Calculated properties

compound; system; functional; remark; total cross section for ionization by electron impact at 100 eV [Å²]; total cross section for ionization by electron impact at 200 eV [Å²]; total cross section for ionization by electron impact at 500 eV [Å²]; total cross section for ionization by electron impact at 1000 eV [Å²]
gaseous Si2HCl5; name: pentachlorodisilane; binary-encounter-Bethe (BEB) theory on G0W0 levels//ωB97X-D3(BJ); not checked against measurements; 21.5; 16.4; 9.27; 5.53
gaseous HfCl3(NSi2H6); name: trichloro(disilylamido)hafnium; binary-encounter-Bethe (BEB) theory on G0W0 levels//ωB97X-D3(BJ); not checked against measurements; 23.3; 17.9; 10.2; 6.11
gaseous SnF3; name: tin trifluoride; binary-encounter-Bethe (BEB) theory on G0W0 levels//ωB97X-D3(BJ); not checked against measurements; 6.80; 6.05; 3.92; 2.47
gaseous NbCl5(OMe2); name: pentachloro(dimethyl ether)niobium; binary-encounter-Bethe (BEB) theory on G0W0 levels//ωB97X-D3(BJ); not checked against measurements; 28.8; 22.5; 13.0; 7.85
gaseous Ga(CH2tBu)Cl2; name: dichloro(neopentyl)gallium; binary-encounter-Bethe (BEB) theory on G0W0 levels//ωB97X-D3(BJ); not checked against measurements; 22.8; 18.2; 10.8; 6.63
gaseous HfCl4(NHMe2); name: tetrachloro(dimethylamine)hafnium; binary-encounter-Bethe (BEB) theory on G0W0 levels//ωB97X-D3(BJ); not checked against measurements; 25.2; 19.6; 11.3; 6.82
gaseous SiCl(OMe)3; name: chlorotrimethoxysilane; binary-encounter-Bethe (BEB) theory on G0W0 levels//ωB97X-D3(BJ); not checked against measurements; 19.5; 15.9; 9.50; 5.80
gaseous CoCl2(OH); name: dichloro(hydroxo)cobalt; binary-encounter-Bethe (BEB) theory on G0W0 levels//ωB97X-D3(BJ); not checked against measurements; 11.4; 9.61; 6.01; 3.75